oxygen vacancy with added nitrogen near the interface between GeO2 and (001) germanium, 0.4 Å into the amorphous GeO2 from interface 1 by TASK (remark: one site in one model; one charge is only metastable; the same calculation in HSE06 missed its lab check) => +1/0 CTL with respect to the VBM of Ge -0.50 eV, +1/-1 CTL with respect to the VBM of Ge -0.29 eV, 0/-1 CTL with respect to the VBM of Ge -0.09 eV
a Si dangling bond (backed by two Si and one O) with Sb in place of the Si near the interface of HfO2 on Si(001), 0.6 Å into the Si from interface 2, the lower (001) face of Si against HfO2 by hybrid DFT (HSE06) (remark: one site in one model) => total spin moment in charge state 0 0.00 μ_B, nearest-neighbour distance of the Sb atom (Sb–O), q = 0 1.975 angstrom, atomic charge of Sb in the intrinsic atomic orbital basis, charge state 0 0.61 e
gaseous NbCl4(OSiMe3)⁺, doublet, cation of: tetrachloro(trimethylsiloxo)niobium by ωB97X-D3(BJ) => maximum Hirshfeld atomic spin population for Cl 0.50, Hirshfeld spin population of the OSiMe3 ligand 0.00
gaseous AlCl2Br, name: bromodichloroaluminium by G0W0@ωB97X-D3(BJ)//ωB97X-D3(BJ) (remark: not checked against measurements) => vertical ionization energy from occupied level 8 (counted from the HOMO, degenerate levels as one) 24.5 eV, vertical ionization energy from occupied level 9 (counted from the HOMO, degenerate levels as one) 25.5 eV